DFT results

rhombohedral Al2B3P4Sb (R3m, #160) was studied in r2SCANh, where its computed band gap E_g equals 1.2 eV.

rhombohedral Sn2Cd2SeTe3 (R3m, #160) was studied in HSE06, where its computed band gap E_g equals 0.0 eV.

Within B1WC, rhombohedral Zr3S2Se4 (R3, #146) (at 1.5 GPa) is found to have a computed band gap E_g of 1.1 eV.

Within r2SCAN, rhombohedral YCdNS (R-3m, #166) is found to have a computed band gap E_g of 0.9 eV.